{"formula": "4H-SiC", "case": "phosphorus–boron complex (PC–BC), in its lowest form at each charge", "xc": "r²SCAN", "remark": "not checked against measurements", "minimum eigenvalue of the elastic dipole tensor P(q = +1), electron chemical potential at the VBM (positive for a defect that expands the host) [eV]": 16.4, "intermediate principal component of the defect elastic dipole in charge state +1, Fermi energy at the valence-band maximum, positive for a defect that expands the host [eV]": 24.0, "maximum eigenvalue of the elastic dipole tensor Pij for q = +1 and EF = E_VBM (positive = expansive) [eV]": 28.2}
{"formula": "BN", "sg": "F-43m", "case": "O on N's site next to O on N's site, in its lowest form at each charge", "xc": "DD-r²SCAN", "remark": "the pair may not be bound; not checked against measurements", "minimum eigenvalue of the elastic dipole tensor P(q = +2), electron chemical potential at the VBM (positive for a defect that expands the host) [eV]": 2.7, "intermediate principal component of the defect elastic dipole in charge state +2, Fermi energy at the valence-band maximum, positive for a defect that expands the host [eV]": 3.0, "maximum eigenvalue of the elastic dipole tensor Pij for q = +2 and EF = E_VBM (positive = expansive) [eV]": 3.7}
{"formula": "GaN (gallium nitride)", "case": "lithium atom occupying a gallium lattice site (LiGa), in its lowest form at each charge", "xc": "r²SCAN", "remark": "not checked against measurements", "minimum eigenvalue of the elastic dipole tensor P(q = -2), electron chemical potential at the VBM (positive for a defect that expands the host) [eV]": 0.0, "intermediate principal component of the defect elastic dipole in charge state -2, Fermi energy at the valence-band maximum, positive for a defect that expands the host [eV]": 0.0, "maximum eigenvalue of the elastic dipole tensor Pij for q = -2 and EF = E_VBM (positive = expansive) [eV]": 4.7}
{"formula": "monoclinic Ga2O3", "case": "lithium atom occupying a gallium lattice site (LiGa), in its lowest form at each charge", "xc": "HSE06", "remark": "the supercell may bias an open shell's anisotropy; not checked against measurements", "minimum principal component of the elastic dipole tensor for q = 0 (positive = expansive) [eV]": 0.8, "middle principal value of the elastic dipole tensor Pij at q = 0 (positive = expands the crystal) [eV]": 2.5, "maximum eigenvalue of the elastic dipole tensor Pij for q = 0 (positive = expansive) [eV]": 5.0}
{"formula": "Rh", "sg": "Fm-3m", "case": "Ge on Rh's site next to a vacancy of Rh, in the lowest form on its migration path", "xc": "PBEsol", "remark": "this method missed its lab check", "lowest eigenvalue of the elastic dipole tensor (positive for lattice expansion) [eV]": -8.2, "intermediate eigenvalue of the elastic dipole tensor (positive for lattice expansion) [eV]": -7.9, "largest principal value of the elastic dipole tensor (positive for lattice expansion) [eV]": -7.5}
{"formula": "monoclinic HfO2", "sg": "P2_1/c, monoclinic", "case": "titanium–nitrogen complex (TiHf–NO), in its lowest form at each charge", "xc": "r²SCAN", "remark": "the supercell may bias an open shell's anisotropy; not checked against measurements", "minimum eigenvalue of the elastic dipole tensor P(q = +2), electron chemical potential at the VBM (positive for a defect that expands the host) [eV]": -6.4, "intermediate principal component of the defect elastic dipole in charge state +2, Fermi energy at the valence-band maximum, positive for a defect that expands the host [eV]": -3.2, "maximum eigenvalue of the elastic dipole tensor Pij for q = +2 and EF = E_VBM (positive = expansive) [eV]": 1.3}
{"formula": "ordered Hf0.5Zr0.5O2", "sg": "Pc, monoclinic", "case": "oxygen–hydrogen complex (O_i–H_i), an ordered alloy, in its lowest form at each charge", "xc": "r²SCAN", "remark": "not checked against measurements", "minimum eigenvalue of the elastic dipole tensor P(q = -1), electron chemical potential at the VBM (positive for a defect that expands the host) [eV]": 7.6, "intermediate principal component of the defect elastic dipole in charge state -1, Fermi energy at the valence-band maximum, positive for a defect that expands the host [eV]": 12.6, "maximum eigenvalue of the elastic dipole tensor Pij for q = -1 and EF = E_VBM (positive = expansive) [eV]": 18.9}
{"formula": "α-Ti", "sg": "P6_3/mmc, hexagonal", "case": "lattice vacancy (VTi), in the lowest form on its migration path", "xc": "PBEsol", "remark": "this method missed its lab check", "lowest eigenvalue of the elastic dipole tensor (positive for lattice expansion) [eV]": -6.4, "intermediate eigenvalue of the elastic dipole tensor (positive for lattice expansion) [eV]": -4.4, "largest principal value of the elastic dipole tensor (positive for lattice expansion) [eV]": -4.4}
{"formula": "anatase TiO2", "case": "interstitial boron (B_i), in the lowest form on its migration path", "xc": "PBEsol", "remark": "not checked against measurements", "minimum eigenvalue of the elastic dipole tensor P(q = +3), electron chemical potential at the VBM (positive for a defect that expands the host) [eV]": 9.1, "intermediate principal component of the defect elastic dipole in charge state +3, Fermi energy at the valence-band maximum, positive for a defect that expands the host [eV]": 10.6, "maximum eigenvalue of the elastic dipole tensor Pij for q = +3 and EF = E_VBM (positive = expansive) [eV]": 11.0}
{"formula": "sinoite (Si2N2O)", "case": "tin atom occupying a silicon lattice site (SnSi), in its lowest form at each charge", "xc": "DD-r²SCAN", "remark": "not checked against measurements", "minimum principal component of the elastic dipole tensor for q = 0 (positive = expansive) [eV]": 7.4, "middle principal value of the elastic dipole tensor Pij at q = 0 (positive = expands the crystal) [eV]": 10.9, "maximum eigenvalue of the elastic dipole tensor Pij for q = 0 (positive = expansive) [eV]": 13.2}
{"formula": "beta-Si3N4", "sg": "P6_3/m, hexagonal", "case": "interstitial hafnium (Hf_i), in the lowest form on its migration path", "xc": "PBEsol", "remark": "the supercell may bias an open shell's anisotropy; not checked against measurements", "minimum eigenvalue of the elastic dipole tensor P(q = +2), electron chemical potential at the VBM (positive for a defect that expands the host) [eV]": 6.5, "intermediate principal component of the defect elastic dipole in charge state +2, Fermi energy at the valence-band maximum, positive for a defect that expands the host [eV]": 7.0, "maximum eigenvalue of the elastic dipole tensor Pij for q = +2 and EF = E_VBM (positive = expansive) [eV]": 7.0}
{"formula": "AlN (aluminum nitride)", "case": "titanium atom occupying an aluminum lattice site (TiAl), in its lowest form at each charge", "xc": "r²SCAN", "remark": "not checked against measurements", "minimum eigenvalue of the elastic dipole tensor P(q = +1), electron chemical potential at the VBM (positive for a defect that expands the host) [eV]": 1.6, "intermediate principal component of the defect elastic dipole in charge state +1, Fermi energy at the valence-band maximum, positive for a defect that expands the host [eV]": 1.6, "maximum eigenvalue of the elastic dipole tensor Pij for q = +1 and EF = E_VBM (positive = expansive) [eV]": 7.8}
{"formula": "InGaZnO4 (indium gallium zinc oxide)", "sg": "P2/m, monoclinic", "case": "antisite gallium on the zinc sublattice (GaZn), with its cations ordered, in its lowest form at each charge", "xc": "DD-r²SCAN", "remark": "not checked against measurements", "minimum eigenvalue of the elastic dipole tensor P(q = +1), electron chemical potential at the VBM (positive for a defect that expands the host) [eV]": -3.4, "intermediate principal component of the defect elastic dipole in charge state +1, Fermi energy at the valence-band maximum, positive for a defect that expands the host [eV]": -2.5, "maximum eigenvalue of the elastic dipole tensor Pij for q = +1 and EF = E_VBM (positive = expansive) [eV]": 3.5}
{"formula": "bixbyite In2O3", "case": "copper atom occupying an indium lattice site (CuIn), in its lowest form at each charge", "xc": "HSEsol", "remark": "the spin is unsure; the supercell may bias an open shell's anisotropy; not checked against measurements", "minimum eigenvalue of the elastic dipole tensor P(q = +1), electron chemical potential at the VBM (positive for a defect that expands the host) [eV]": -9.7, "intermediate principal component of the defect elastic dipole in charge state +1, Fermi energy at the valence-band maximum, positive for a defect that expands the host [eV]": -8.2, "maximum eigenvalue of the elastic dipole tensor Pij for q = +1 and EF = E_VBM (positive = expansive) [eV]": -5.5}
{"formula": "quartz (SiO2)", "sg": "P3_221, trigonal", "case": "mercury atom occupying a silicon lattice site (HgSi), in its lowest form at each charge", "xc": "DD-r²SCAN", "remark": "a doubtful state; depends on the cell's size; not checked against measurements", "minimum principal component of the elastic dipole tensor for q = 0 (positive = expansive) [eV]": -8.3, "middle principal value of the elastic dipole tensor Pij at q = 0 (positive = expands the crystal) [eV]": 12.1, "maximum eigenvalue of the elastic dipole tensor Pij for q = 0 (positive = expansive) [eV]": 23.3}
{"formula": "Al", "sg": "Fm-3m", "case": "Ta on Al's site next to a vacancy of Al, in the lowest form on its migration path", "xc": "r²SCAN", "remark": "the same calculation in PBEsol missed its lab check", "lowest eigenvalue of the elastic dipole tensor (positive for lattice expansion) [eV]": -3.2, "intermediate eigenvalue of the elastic dipole tensor (positive for lattice expansion) [eV]": -0.8, "largest principal value of the elastic dipole tensor (positive for lattice expansion) [eV]": -0.8}
{"formula": "Si", "case": "vacancy–tin complex (VSi–SnSi), in its lowest form at each charge", "xc": "HSE06", "minimum eigenvalue of the elastic dipole tensor P(q = -1), electron chemical potential at the VBM (positive for a defect that expands the host) [eV]": -20.4, "intermediate principal component of the defect elastic dipole in charge state -1, Fermi energy at the valence-band maximum, positive for a defect that expands the host [eV]": -2.9, "maximum eigenvalue of the elastic dipole tensor Pij for q = -1 and EF = E_VBM (positive = expansive) [eV]": 2.2}
{"formula": "hafnon (HfSiO4)", "case": "interstitial boron (B_i), in the lowest form on its migration path", "xc": "r²SCAN", "remark": "not checked against measurements", "minimum eigenvalue of the elastic dipole tensor P(q = +3), electron chemical potential at the VBM (positive for a defect that expands the host) [eV]": 3.3, "intermediate principal component of the defect elastic dipole in charge state +3, Fermi energy at the valence-band maximum, positive for a defect that expands the host [eV]": 8.4, "maximum eigenvalue of the elastic dipole tensor Pij for q = +3 and EF = E_VBM (positive = expansive) [eV]": 12.9}
{"formula": "cubic Y2O3", "sg": "Ia-3, cubic", "case": "hafnium atom occupying an yttrium lattice site (HfY), in its lowest form at each charge", "xc": "HSE06", "remark": "not checked against measurements", "minimum eigenvalue of the elastic dipole tensor P(q = +1), electron chemical potential at the VBM (positive for a defect that expands the host) [eV]": -8.5, "intermediate principal component of the defect elastic dipole in charge state +1, Fermi energy at the valence-band maximum, positive for a defect that expands the host [eV]": -7.5, "maximum eigenvalue of the elastic dipole tensor Pij for q = +1 and EF = E_VBM (positive = expansive) [eV]": -5.9}
{"formula": "rock-salt ZrN", "sg": "Fm-3m, cubic", "case": "vacancy–tantalum complex (VZr–TaZr), in the lowest form on its migration path", "xc": "r²SCAN", "remark": "a rival form or path lies close; not checked against measurements", "lowest eigenvalue of the elastic dipole tensor (positive for lattice expansion) [eV]": -10.6, "intermediate eigenvalue of the elastic dipole tensor (positive for lattice expansion) [eV]": -10.6, "largest principal value of the elastic dipole tensor (positive for lattice expansion) [eV]": -10.1}
{"formula": "m-ZrO2", "case": "gold atom occupying a zirconium lattice site (AuZr), in its lowest form at each charge", "xc": "r²SCAN", "remark": "the supercell may bias an open shell's anisotropy; not checked against measurements", "minimum eigenvalue of the elastic dipole tensor P(q = +2), electron chemical potential at the VBM (positive for a defect that expands the host) [eV]": -8.2, "intermediate principal component of the defect elastic dipole in charge state +2, Fermi energy at the valence-band maximum, positive for a defect that expands the host [eV]": 2.9, "maximum eigenvalue of the elastic dipole tensor Pij for q = +2 and EF = E_VBM (positive = expansive) [eV]": 4.7}
{"formula": "hexagonal La2O3", "sg": "P-3m1, trigonal", "case": "copper atom occupying a lanthanum lattice site (CuLa), in its lowest form at each charge", "xc": "DD-r²SCAN", "remark": "not checked against measurements", "minimum eigenvalue of the elastic dipole tensor P(q = -2), electron chemical potential at the VBM (positive for a defect that expands the host) [eV]": 3.4, "intermediate principal component of the defect elastic dipole in charge state -2, Fermi energy at the valence-band maximum, positive for a defect that expands the host [eV]": 5.1, "maximum eigenvalue of the elastic dipole tensor Pij for q = -2 and EF = E_VBM (positive = expansive) [eV]": 5.9}
{"formula": "α-quartz GeO2", "sg": "P3_121, trigonal", "case": "vacancy–fluorine complex (VGe–FO), in its lowest form at each charge", "xc": "DD-r²SCAN", "remark": "the supercell may bias an open shell's anisotropy; not checked against measurements", "minimum principal component of the elastic dipole tensor for q = 0 (positive = expansive) [eV]": -11.5, "middle principal value of the elastic dipole tensor Pij at q = 0 (positive = expands the crystal) [eV]": -1.9, "maximum eigenvalue of the elastic dipole tensor Pij for q = 0 (positive = expansive) [eV]": 6.2}
{"formula": "GaAs (gallium arsenide)", "case": "boron atom occupying an arsenic lattice site (BAs), in its lowest form at each charge", "xc": "r²SCAN", "minimum principal component of the elastic dipole tensor for q = 0 (positive = expansive) [eV]": -16.4, "middle principal value of the elastic dipole tensor Pij at q = 0 (positive = expands the crystal) [eV]": -4.4, "maximum eigenvalue of the elastic dipole tensor Pij for q = 0 (positive = expansive) [eV]": -4.4}
{"formula": "C", "sg": "Fd-3m, cubic", "case": "nickel at a substitutional site (NiC), in its lowest form at each charge", "xc": "HSE06", "minimum eigenvalue of the elastic dipole tensor P(q = +1), electron chemical potential at the VBM (positive for a defect that expands the host) [eV]": 16.9, "intermediate principal component of the defect elastic dipole in charge state +1, Fermi energy at the valence-band maximum, positive for a defect that expands the host [eV]": 17.2, "maximum eigenvalue of the elastic dipole tensor Pij for q = +1 and EF = E_VBM (positive = expansive) [eV]": 32.7}
{"formula": "ZnO (zinc oxide)", "case": "vacancy–sodium complex (VO–NaZn), in its lowest form at each charge", "xc": "r²SCAN", "remark": "not checked against measurements", "minimum eigenvalue of the elastic dipole tensor P(q = +1), electron chemical potential at the VBM (positive for a defect that expands the host) [eV]": 10.7, "intermediate principal component of the defect elastic dipole in charge state +1, Fermi energy at the valence-band maximum, positive for a defect that expands the host [eV]": 13.2, "maximum eigenvalue of the elastic dipole tensor Pij for q = +1 and EF = E_VBM (positive = expansive) [eV]": 13.4}
{"formula": "theta-Al2O3", "sg": "C2/m, monoclinic", "case": "vacancy–germanium complex (VAl–GeAl), in the lowest form on its migration path", "xc": "HSE06", "remark": "not checked against measurements", "minimum eigenvalue of the elastic dipole tensor P(q = -2), electron chemical potential at the VBM (positive for a defect that expands the host) [eV]": -11.1, "intermediate principal component of the defect elastic dipole in charge state -2, Fermi energy at the valence-band maximum, positive for a defect that expands the host [eV]": 8.1, "maximum eigenvalue of the elastic dipole tensor Pij for q = -2 and EF = E_VBM (positive = expansive) [eV]": 9.3}